Computed values

Task: estimate the HSE06 hybrid DFT result for WTiN in P2/m (on the lattice of WMoN).
Answer: theoretical bandgap 0.0 eV